First-principles data

fcc copper Σ9 (221)[1-10] symmetric tilt grain boundary, 0 K tensile test normal to the GB at fixed cross section, bicrystal model with 80 sites, 5.1 Å smallest width and 12 Å GB spacing, plane waves up to 450 eV, elongation relative to the clean bicrystal, tension positive by r2SCAN -> normal stress (at 12% strain) 12.2 GPa, normal stress (at 15% strain) 13.1 GPa